PBE0-D3(BJ)/SMD//B3LYP-D4 run on H2PO4⁻-induced rupture of the Si–O linkage of SiF3-OH in aqueous medium, with 3 extra explicit water molecules and 1 M etchant, via an associative route (remark: this method missed its lab check; in ωB97M-V/SMD it lies below a neighboring minimum, so is no barrier from that side) finished: relative Gibbs energy of TS2 (hydrogen transfer, 25 °C, separated reactants as zero) = 2.8 kJ mol⁻¹
B3LYP-D4/C-PCM run on OH⁻-mediated Ge–Si bond breaking with N(CH3)4⁺ participation in the SiGe model compound GeH(SiH3)2-SiH3 in water, direct mechanism with no adduct intermediate, 3 additional explicit waters, preformed etchant complex at 1 mol/L (remark: this method missed its lab check; ωB97M-V's barriers for Ge and SiGe are far above those from measured etch rates) finished: Gibbs free energy at 25 °C of the upper point relative to the lower point (points taken from the ωB97M-V barrier) = 122.5 kJ mol⁻¹
HSE06 hybrid DFT run on cubic Y2O3, point defect Si_Y, charge 0, spin 1/2, on the Y site with 6 O at a mean 2.28 Å, about C1 symmetry, nucleus: O with 4 Y at 2.25 to 2.30 Å, 4.2 Å from the atom with the most spin (remark: this charge is never the stable one) finished: isotropic ¹⁷O hyperfine constant A_iso = -8.24 MHz, axial component of the ¹⁷O hyperfine tensor, (A∥ − A_iso)/2 = -1.83 MHz, nuclear quadrupole coupling constant of ¹⁷O = -0.82 MHz, ηQ = 0.26, site spin magnetisation (Voronoi-cell integration) = 0.035 electrons, PAW-sphere s spin population of the atom = 0.001 electrons
DFT-LDA run on vacancy-compensated Tm-doped HfO2 in the antipolar Pbca structure, 12.5% Tm on cation sites, 3.12% V_O on O sites, cell and ions relaxed to zero stress, single Hf28Tm4O62 SQS cell (remark: not checked against measurements; 4f levels left out) finished: theoretical band gap Eg (counting any defect levels) = 3.84 eV
r2SCAN+rVV10 run on clean W(110) surface after uptake of 3.5 S atoms/nm², cell area 0.85 nm² finished: mean Bader charge of added S bonded to 4 W = -0.91 e, mean length of the S-W bonds formed by added S with W coordination number 4 = 2.585 Å
RPBE on r2SCAN geometries run on RhSi (Pnma, No. 62), vacancy-mediated migration of platinum, Rh-site species + V_Rh pair, cell setting with b < a < c (remark: the same calculation in r2SCAN missed its lab check) finished: Ea for diffusion at constant cv = 2.54 eV
HSE06 on r2SCAN geometries run on amorphous Ga-Zn oxide (Ga:Zn = 1:1), Zn atom (neighbours O at 1.92, 1.99 and 2.04 Å; nearest metal Ga at 2.54 Å; 1.7 Å from the defect) at an O vacancy with one H 2.5 Å away (charge 0; as H on metal; the missing O was bonded to 1 Ga and 2 Zn; the metals nearest to the vacant site are Ga at 1.6 Å, Zn at 1.7 Å, Zn at 2.3 Å, Ga at 3.2 Å and Ga at 3.4 Å) (remark: not checked against measurements; a learned potential made the glass; the isotropic part lacks core polarization; this form is never the stable one in HSE06) finished: isotropic ⁶⁷Zn hyperfine coupling constant = 367 MHz, principal ⁶⁷Zn hyperfine coupling constant of smallest magnitude = 353 MHz, principal ⁶⁷Zn HFCC (middle in magnitude) = 355 MHz, principal ⁶⁷Zn HFCC (largest in magnitude) = 393 MHz
DFT-LDA run on polar orthorhombic (Pca21) Hf0.75Zr0.25O2 with Ge on 6.25% of the cation sites, stress-free, one quasi-random Hf23Zr7Ge2O64 cell, uniform polarization reversal through the tetragonal structure (remark: not checked against measurements) finished: energy barrier for polarization reversal = 35.8 meV per formula unit, E_reversed − E_initial (dopants fixed in place) = 7.4 meV per formula unit, c-axis spontaneous polarization, half the polarization change on switching = 49.3 μC cm⁻²
r2SCAN ΔSCF on r2SCAN+rVV10 geometries run on am-HfO2 with a surface OH concentration of 6.7 per nm², C atom (bonded to 2 H, N and C) of intact adsorbed HNEtMe, adsorbed at an areal density of 0.84/nm² (remark: its lab check passed, but had no case like this; one small patch, and a learned potential made the glass) finished: binding energy Eb of the carbon 1s level with respect to the vacuum level of the surface without adsorbates (calibrated to one measured line) = 290.67 eV
r2SCAN + T-matrix and Boltzmann transport run on GaInZnO4 (R3m, No. 160), gallium-site vanadium, ordered model, q = +2, n_def = 1×10²⁰ cm⁻³, T = 300 K, BTE-RTA without phonon-carrier scattering (remark: this method missed its lab check on dopants that give free carriers; the defect's scattering is probably a little low; the real, disordered material conducts heat much less well) finished: phonon mean free path at 50% cumulative thermal conductivity = 190 nm
r2SCAN with half a core hole run on amorphous indium gallium oxide with an atomic In:Ga ratio of 1:2, O atom (neighbours Ga at 1.88 Å (which has 5 O), Ga at 2.02 Å (6 O), In at 2.17 Å (6 O), In at 2.33 Å (6 O); 2.68 Å from the defect) at an O vacancy (charge +2; the missing O was bonded to 1 In and 2 Ga; nearest metals Ga at 2.1 Å, In at 2.1 Å, Ga at 2.2 Å, Ga at 2.6 Å and Ga at 3.4 Å), 1 eV broadening applied, energy calibrant: measured ZnO peak (remark: such values missed their lab check; a learned potential made the glass; includes a lasting rearrangement of the glass) finished: onset energy of the oxygen K-edge NEXAFS spectrum at the 0.25 Mb level = 532.13 eV, O K-edge XAS centroid (528–548 eV) = 539.04 eV, energy of the 1st of 4 peaks in the oxygen K-edge X-ray absorption spectrum = 535.2 eV, O K-edge NEXAFS peak energy (2nd peak out of 4) = 539.3 eV, E_peak (O K-edge absorption, peak 3 of 4) = 541.6 eV, energy position of peak 4 of 4 in the O K-edge X-ray absorption near-edge structure = 546.5 eV
r2SCAN meta-GGA run on alpha-quartz SiO2 (P3_221, No. 154), S_O–F_O, total spin moment of 1 μB in the 0 charge state and 0 μB in the -1 charge state, with a metastable structure in the 0 charge state (remark: it has rearranged away from the named sites; one charge is never the lowest (negative U); this method missed its lab check) finished: E(0/-) - E_VBM = 3.54 eV, E_CBM - E(0/-) = 3.07 eV